First-principles data

Within r2SCAN+U, LiSrCrF₆ (P312) is found to have a nearest neighbours (Cr–F) of 1.91 Å, a nearest neighbours (Li–F) of 2.02 Å and a nearest neighbours (Sr–F) of 2.43 Å.